Calculated properties

| compound | system | method | remark | zero-point correction ΔE_ZPE to the adsorption energy of the co-adsorbed reactant pair [eV] |
|---|---|---|---|---|
| (101)-oriented α-cristobalite SiO2 with 4.9 single surface silanol groups per square nanometer | etch step (*O)SiCl3 + HCl(g) + H2O(g) → *OH + H2O(g) + SiCl4(g) (HCl breaking the last Si-O back bond, with H2O as the proton's relay; once the site has reacted with 2 HCl), cell area 1.63 nm² | r2SCAN+rVV10 | a proton is already shared or passed in the adsorbed state; other bonds change too | 0.29 |
| β-Si3N4(0001) surface with 6.0 NH2 groups and 6.0 NH groups per nm² | etch step (*N)2(*NH)SiBr + HF(g) + H2O(g) → (*N)2(*NH)SiF + HBr(g) + H2O(g) (HF replacing Br, with H2O as the proton's relay), cell area 1.50 nm² | r2SCAN+rVV10 | a proton is already shared or passed in the adsorbed state | 0.17 |